Q: What does DFT (PBEsol) give for a neutral K vacancy in CsK3IBr3 (space group Pm-3m) (32-atom cell, from the pure elements)?
A: The formation enthalpy is 4.48 eV.

Q: What does MACE-MPA-0 (machine-learned potential) give for In$_{4}$PAs$_{3}$ (space group Pm)?
A: The elastic-constant Debye temperature T$_{D}$ is 234.0 K.

Task: estimate the AM05 result for the (010) face of AlTaO$_{4}$ (space group Pbcn) (16.9 Å thick layer) (remark: doubtful: it includes the strain energy of another functional's geometry).
Answer: surface energy γ 1.45 J/m^2

Task: estimate the DFT (PBEsol) result for tin on the bismuth site in NaBiH$_{6}$ (space group R-3) (1 out of 4).
Answer: density of states within about 0.4 eV of the Fermi energy 0.173 states/eV per atom

Q: What does DFT (PBE) give for the (311) face of antifluorite Be$_{2}$B (11.0 Å thick layer)?
A: The workfunction is 4.85 eV.

Q: What does DFT (PBEsol) give for a (110)-cut slab of ZrS (~8 Å thick, outermost S replaced by P)?
A: The workfunction is 3.86 eV.

Task: estimate the PET-OMat-S (machine-learned potential) result for a neutral Ge vacancy (4-fold site) in CaBe2Ge2 (space group P4/nmm) (30-atom cell, from the pure elements).
Answer: formation enthalpy 0.61 eV

Task: estimate the HSE06@PBE result for a freestanding sheet of Mo$_{2}$S$_{3}$Se (space group C2/m) (thickness of 2 layers).
Answer: conduction band minimum below the vacuum level 4.07 eV